First-principles data

With GGA-PBEsol, we obtain for LuAgP2 (P4/nmm) a lowest ω$_{opt}$(Γ) (< 0 if imaginary) of -134.9 cm⁻¹.